First-principles data

Within r²SCAN, a neutral missing Y atom in YPt2B (P6222, hexagonal) (μ_Y at the Y-rich limit) is found to have a defect formation energy of 4.59 eV.
Within r²SCAN, a neutral Ta vacancy in AgTaS3 (Cmcm) (Ta-rich) is found to have a defect formation energy of 6.26 eV.
Within r2SCAN+U, a neutral F vacancy in Cr2F5 (C2/c) (site 8f at 0.13 0.22 0.68, F-rich) is found to have a defect formation energy of 5.26 eV.
A neutral missing Ni atom in half-Heusler MgNiSb (μ_Ni at the Ni-rich limit) was studied in r²SCAN, where its defect formation energy equals 0.35 eV.